{"formula": "CdI2-type SiS2", "sg": "P-3m1", "xc": "r2SCAN-L", "remark": "doubtful", "hole mass (harmonic mean over directions) [m_e]": 0.517}
{"formula": "monoclinic PbGe7SeTe7", "sg": "Cm, monoclinic", "case": "-1.5% uniaxial strain along [100]", "xc": "GGA-PBEsol", "remark": "doubtful: the gap is so narrow that the bands may be inverted", "hole mass (harmonic mean over directions) [m_e]": 0.127}
{"formula": "rhombohedral BaSrSeTe", "sg": "R3m, rhombohedral", "xc": "GGA-PBEsol", "hole mass (harmonic mean over directions) [m_e]": 0.408}
{"formula": "trigonal PbHgZn2Te4", "sg": "P3m1, trigonal", "xc": "r2SCAN+D3(BJ)", "hole mass (harmonic mean over directions) [m_e]": 0.520}
{"formula": "monoclinic YInCl6", "sg": "C2/c, monoclinic", "xc": "vdW-DF-cx", "remark": "doubtful", "hole mass (harmonic mean over directions) [m_e]": 1.944}
{"formula": "triclinic Li2Al2SeS3", "sg": "P1, triclinic", "case": "P1 order with 58% unlike pairs", "xc": "r²SCAN", "hole mass (harmonic mean over directions) [m_e]": 0.983, "energy relative to the C2 order [meV/atom]": 81.57}
{"formula": "trigonal Bi2CN2O2", "sg": "P-3m1, trigonal", "xc": "PBEsol+SOC", "hole mass (harmonic mean over directions) [m_e]": 0.978}
{"formula": "Sr2CaZr3O9", "sg": "Pm", "xc": "r²SCAN", "remark": "doubtful", "hole mass (harmonic mean over directions) [m_e]": 2.990}
{"formula": "tetragonal Sr4Sb2Se", "sg": "I4/mmm, tetragonal", "xc": "SCAN", "hole mass (harmonic mean over directions) [m_e]": 0.332}
{"formula": "BrF5", "sg": "Cmc21", "xc": "GLLB-SC", "remark": "doubtful", "hole mass (harmonic mean over directions) [m_e]": 2.579}
{"formula": "cubic BaTiO3", "sg": "Pm-3m, cubic", "case": "-2.4% biaxial strain in the (001) plane, other dimensions held", "xc": "LDA", "remark": "doubtful", "hole mass (harmonic mean over directions) [m_e]": 1.103}
{"formula": "Al4B3P7", "sg": "Imm2", "case": "on the lattice of Al4B3As7", "xc": "TASK", "hole mass (harmonic mean over directions) [m_e]": 0.304}
{"formula": "monoclinic LiFeBr2I2", "sg": "C2, monoclinic", "xc": "vdW-DF2", "remark": "doubtful", "hole mass (harmonic mean over directions) [m_e]": 2.293}
{"formula": "BaCaHf2O6", "sg": "Amm2", "xc": "GGA-PBEsol", "remark": "doubtful", "hole mass (harmonic mean over directions) [m_e]": 1.750}
{"formula": "Pb2GaNbO6", "sg": "Fm-3m", "xc": "MS0", "hole mass (harmonic mean over directions) [m_e]": 0.467}
{"formula": "C16H4Cl4N4", "sg": "P-1", "case": "+1% biaxial strain in the (001) plane, other dimensions held", "xc": "r2SCAN+rVV10", "hole mass (harmonic mean over directions) [m_e]": 1.315, "energy relative to the unstrained cell [meV/atom]": 0.305, "mean in-plane stress, positive in tension [GPa]": 0.378}